First-principles data

crystal	symmetry	functional	volume [Å3/atom]
tetragonal Cs3Ge2I7	#139	r2SCAN+rVV10	43.8
rhombohedral LaScSb2	#166	r2SCAN+rVV10	29.8
rhombohedral Ca2Pd3Si	#166	r²SCAN	18.2
trigonal Ta3MoZn8	#156	r²SCAN	14.3
tetragonal Nb5GaAs2	#140	r²SCAN	16.6
orthorhombic Sr2GaSnBi	#59	r2SCAN+rVV10	32.9
monoclinic Ba2Ga3Si2	#12	r²SCAN	25.7
tetragonal TiMo7	#123	r²SCAN	15.6